Simulation summary

| Crystal | Case | Theory | Remark | Hf-177 isotropic HFCC [MHz] | Axial hyperfine constant b of hafnium-177 with A∥ = a + 2b [MHz] |
|---|---|---|---|---|---|
| monoclinic hafnium dioxide | point defect Mo<sub>Hf</sub>, charge -2, spin 1, about C1 symmetry, nucleus: Hf with 7 O at 2.03 to 2.25 Å, 3.16 Å from the atom with the most spin | HSE06 | hardly checked against measurements for such a metal; this charge is never the stable one; the isotropic part lacks core polarization | 11.4 | 0.25 |